In6N5P (P3m1), -0.8% biaxial strain parallel to (0001) | DFT-LDA | DOS within ~0.4 eV of EF: 0.070 states/eV per atom
TiMoCo4 (P-6m2), [0001]–[1-100] shear strain: +1.2% | DFT (PBE) | DOS within ~0.4 eV of EF: 1.535 states/eV per atom | spin polarization P close to the Fermi level: -6.46 % | largest on-site spin moment: 1.019 μB | strain energy per atom: 0.390 meV/atom | shear component of the stress tensor: 0.837 GPa
Ta5Ge3 (I4/mcm), (001)-plane biaxial strain: +1%, cell clamped out of plane | DFT (PBE) | DOS within ~0.4 eV of EF: 0.397 states/eV per atom | strain energy per atom: 4.722 meV/atom | direction-averaged in-plane stress σip (positive for tension): 4.525 GPa
PtSiCSn (P3m1), with the lattice vectors of PbSiCSn | DFT (PBE) (remark: doubtful: a control may not isolate what it is meant to, or may not be quite as described) | DOS within ~0.4 eV of EF: 0.395 states/eV per atom